Crystal & Case & Theory & Result \\
\hline
Si(CH$_{3}$)$_{3}$(OCH$_{3}$) + CH$_{3}$OH → Si(CH$_{3}$)$_{2}$(OCH$_{3}$)$_{2}$ + CH$_{4}$ TS (protolysis, gas phase) & singlet PES & ωB97X-D3(BJ) & distance between the H and C atoms of the bond being made 1.55 angstrom; Mayer bond order of the forming H-C bond 0.31 \\
transition state of the gas-phase protolysis Al(CH3CH(CH3)O)(CH3)2 + CH3SH → Al(CH3CH(CH3)O)(CH3S)(CH3) + CH4 & singlet PES & ωB97X-D3(BJ) & distance between the H and C atoms of the bond being made 1.53 angstrom; Mayer bond order of the forming H-C bond 0.28 \\
proton-transfer transition state of the gas-phase ligand exchange Al(CH₃)₂Cl + (CH₃)₂NNH₂ → Al(CH₃N(CH₃)NH)(CH₃)Cl + CH₄ & along the singlet reaction coordinate & ωB97X-D3(BJ) & distance between the H and C atoms of the bond being made 1.42 angstrom; Mayer bond order of the forming H-C bond 0.45 \\
product complex of the gas-phase protolysis Ni(CH2CHCH2)Cp + PH3 → Ni(PH2)Cp + CH3CHCH2 & singlet state & ωB97X-D3(BJ) & H–C distance (bond formed in the reaction) 1.10 angstrom; H–C Mayer BO (bond made in the reaction) 0.96 \\